First-principles data

We ran PET-OMAD-S (machine-learned potential) on GeSi3C3Sn (space group Pm) (remark: doubtful: it relaxed to a cell whose proportions differ from the given one's by over 8%) and found that its shear modulus (Hill average) is 62.04 GPa and its Young's modulus (Hill average) is 161.5 GPa.
We ran r2SCAN on ordered Sn₀.₆₂₅Si₀.₃₇₅ (space group P4̄3m, cubic) and found that its shear modulus (Hill average) is 36.19 GPa, its Young's modulus (Hill average) is 89.58 GPa, its highest zone-centre vibration of the computed cell is 332.2 cm⁻¹ and its energy of mixing from Si and Sn in the Fd-3m structure is 142.1 meV/atom.